FeCuAl (103) (P4/nmm)
functional: r2SCAN
surface energy: 1.86 J/m²

AlC4N2H4Br3 (201) (C2/c)
functional: r²SCAN+D4
surface energy: 0.21 J/m²

Ni16Sn15GeO48 (R3)
functional: r²SCAN+U
shear modulus: 83 GPa
Young's modulus: 217 GPa

Li2NiSn2 (I41/amd)
functional: r2SCAN
density: 5.73 g/cm³
energy above competing phases: -2 meV/atom
cohesive energy: 3.20 eV/atom
states at Fermi level: 0.38 per eV per atom

AgPt5Se8 (F-43m)
functional: r2SCAN
volume: 21.5 Å³ per atom

V6Cr3Mn (P21/m), spin-paired calculation
functional: r2SCAN
calculated band gap: 0.00 eV

Ag2SnSeS2 (100) (Cmc21), atoms: as cut
functional: r²SCAN+rVV10
semilocal ionisation energy: 5.10 eV
semilocal electron affinity: 4.58 eV

Na3LiHf2S6 (C2/m), In incorporated on the Hf sublattice
functional: the study of a defect in HSE06 (with r²SCAN's lattice and size correction)
defect's donor level by HSE06, below the conduction-band bottom: 2.25 eV
defect's acceptor level by HSE06, above the valence-band top: 0.76 eV
defect's deepest level by HSE06, from the nearer band edge: 0.76 eV

TiTe3 (P21/m)
functional: r²SCAN+D4
volume: 27.5 Å³ per atom

BeSnP2 (I-42d)
functional: r2SCAN
electronic permittivity by r2SCAN: 9.80

NaCa2Si3O8(OH) (P-1)
functional: r2SCAN
net magnetic moment: 0.00 μB per atom

K2PtAs2Se6 (P-3)
functional: r2SCAN
electronic permittivity by r2SCAN: 8.24

Cu2MgSiTeSe3 (Cm)
functional: HSE06
calculated least direct gap: 1.82 eV

Ni2Si3 (P63/mmc)
functional: LDA
volume: 12.5 Å³ per atom

CaPtCu (Imma)
functional: r²SCAN+rVV10
shear modulus: 51 GPa
Young's modulus: 133 GPa

ZrOTe (P4/nmm)
functional: r²SCAN+rVV10
remark: no self-trapped carrier was found
electron self-trapping energy: 0.00 eV
self-trapping energy of an electron on a metal or metalloid: 0.00 eV

CoIr8 (I4/mmm)
functional: r2SCAN
volume: 13.9 Å³ per atom

LuPtAs (P63/mmc)
functional: r2SCAN
formation energy: -1.27 eV per atom

ZnInSbSe (R3m)
functional: r²SCAN+rVV10
net magnetic moment: 0.00 μB per atom

Rh2Pd13 (P-3m1)
functional: PBEsol
shear modulus: 64 GPa
Young's modulus: 174 GPa

AgCuZnSiTe4 (010) (Pc)
functional: r2SCAN
remark: on (010), next to Te and Zn
barrier to splitting gaseous H2 in r2SCAN: 1.473 eV
transition-state energy for splitting H2 in r2SCAN: 1.47 eV
energy of H2's fragments side by side in r2SCAN: 1.15 eV

Y7InMo8F48 (R-3)
functional: r²SCAN+U
formation energy: -3.49 eV per atom

Mn2Ni (102) (I4/mmm)
functional: r2SCAN
work function: 4.04 eV

K2PbIn2O6 (C2/m)
functional: r2SCAN
binding energy of a hydrogen-like donor: 96.5 meV
orbital radius of a hydrogen-like donor: 8.7 Å
static permittivity that screens a point charge: 8.8

Ag12InAl11Se12S12 (P1)
functional: r²SCANh
net magnetic moment: 0.00 μB per atom

Gd2Sn (P63/mmc)
functional: r2SCAN
formation energy: -0.75 eV per atom

V6Si5 (170) (Ibam)
functional: r2SCAN
work function: 4.35 eV

CuPtSbS2 (150) (Cmc21)
functional: r²SCAN+rVV10
work function: 5.22 eV

LuAlO3 (Pnma), compare: mixture
functional: PBEsol
volume in PBEsol: 9.90 Å³ per atom
formation energy in PBEsol: -3.382 eV per atom

YIn2Se4 (R-3m)
functional: r²SCAN+rVV10
formation energy: -1.10 eV per atom

Li2Ni3Sb2 (R3m)
functional: r2SCAN
mean energy of a set of vacancies: 0.56 eV

Sc6GeS4 (C2/m)
functional: r2SCAN
mean surface energy of the equilibrium shape: 0.747 J/m²
share of the equilibrium shape on its main form of face: 65 %
flatness of the equilibrium shape: 1.04
elongation of the equilibrium shape: 1.02
sphericity of the equilibrium shape: 0.81
formation energy of a 5 nm particle: -1.585 eV per atom